Simulation summary

[Zn(C<sub>2</sub>H<sub>2</sub>N<sub>3</sub>)(C<sub>2</sub>H<sub>3</sub>N<sub>3</sub>)(H<sub>2</sub>O)<sub>4</sub>]+ in water, octahedral, singlet, ligand bound by 2 ring N, protonated at ring N; ligand, in any protonation state: 1,2,4-triazole | ωB97M-V/SMD//B3LYP-D4 with no outer waters | Zn charge in Knizia's intrinsic atomic orbital scheme 1.55 e | net charge on the C<sub>2</sub>H<sub>3</sub>N<sub>3</sub> ligand from IAO population analysis 0.15 e | net charge on the C<sub>2</sub>H<sub>2</sub>N<sub>3</sub> ligand from IAO population analysis -0.79 e | average H2O ligand charge (IAO) 0.03 e | IAO partial charge of the most positively charged hydrogen atom 0.429 e